DFT results

According to optB88-vdW//rev-vdW-DF2, adsorbed layer of F atoms on Rh(111) (in-plane cell area 1.01 nm²) has a mean formation energy per adsorbate (13.9 per nm², against F2(g)) of -2.22 eV and a mean formation energy per adsorbate (15.9 per nm², against F2(g)) of -2.08 eV.

At the ωB97M-V//ωB97X-D3(BJ) level, gas-phase elimination of atomic hydrogen from CHFCl2⁺ yielding CFCl2⁺ (remark: not checked against measurements) shows a dissociation energy at 0 K of 0.96 eV.

According to r2SCAN+rVV10, the reaction Mo(cht)(CO)3 → Mo(cht)(CO)2* + CO* (Mo(cht)(CO)3 = tricarbonyl(cycloheptatriene)molybdenum) at a full inhibitor layer of trimethoxy(propyl)silane (bound by Si(nPr)(OMe)3 → SiC5H13O2* + CH2O* + ½ H2; 2.0 per nm²) on clean W(110) (A = 1.48 nm² per cell) (remark: not checked against measurements; from a constrained structure, not a true saddle; the inhibitors move aside, over an unknown barrier) has a transition-state energy (relative to the separated reactants) of 0.24 eV, an activation barrier (from the adsorbed state) of 1.12 eV and a shift of the transition-state energy by the inhibitor (inhibited less uninhibited surface, each at its best site) of 6.31 eV.

At the DFT-r2SCAN level, a complex of a substitutional Pt atom and interstitial Na (Pt_{Si}–Na_{i}) in silicon-I (net spin moment: 1 μB for charge 0, 0 μB for charge -1) (remark: the spin is unsure; this method missed its lab check) shows a transition level above valence band (0/-1) of 0.70 eV and a transition level below conduction band (0/-1) of 0.07 eV.